Simulation summary

* elementary step CH2NH2* + * → CH2* + NH2* on Co(0001): RPBE//rev-vdW-DF2 reaction barrier measured from the adsorbed reactant 0.99 eV